Simulation summary

the reaction CH* → C* + H* on Co/Si-terminated CoSi(100)
functional: rev-vdW-DF2
remark: not checked against measurements; the surface itself rearranges
reaction energy with each species adsorbed separately: 1.08 eV